First-principles data

Q: What does RPBE + Boltzmann transport give for 6R-calcium disilicide (remark: the same calculation in r2SCAN missed its lab check)?
A: The a-axis phonon-limited resistivity at 295 K is 29.6 uOhm cm, the phonon-limited electrical resistivity along c at 295 K is 28.9 uOhm cm and the orientationally averaged phonon-limited resistivity at 295 K is 29.4 uOhm cm.

Task: estimate the r2SCAN+rVV10//rev-vdW-DF2 result for the dissociation of adsorbed SiH$_{2}$F$_{2}$ into adsorbed SiHF$_{2}$ and H on the Ni/Si-terminated NiSi(111) surface (remark: the same calculation in rev-vdW-DF2 missed its lab check).
Answer: E$_{TS}$ − E$_{IS}$, with the adsorbed reactant as initial state 0.14 eV and apparent activation barrier, referenced to the gas-phase reactant -0.16 eV